{"formula": "Cd₄S₅SeSn₄Te₂", "sg": "I4mm", "xc": "SevenNet-l3i5 (machine-learned potential)", "remark": "doubtful: the cell and its end members may not have kept one structure", "energy of mixing ΔE_mix (reference states: Cd₂Sn₂Se₃Te and Cd₂Sn₂S₃Te, both in space group P4mm) [meV atom⁻¹]": 2.785}